DFT results

When an O atom (bonded to 2 Ga and 2 Zn at 1.82 to 2.35 Å) in InGaZnO4 with an amorphous structure (defect-free, melt-quenched sample 5) is calculated with HSE06 on r2SCAN geometries (remark: such values missed their lab check; a learned potential made the glass; the sign means little, as η is near 1), the quadrupole coupling C_Q of ¹⁷O is -3.09 MHz.